* stannite Cu2CdSiTe4 in I-42m, no. 121, +3% biaxial strain in the (110) plane: GGA-PBEsol volume 28.3 Å³/atom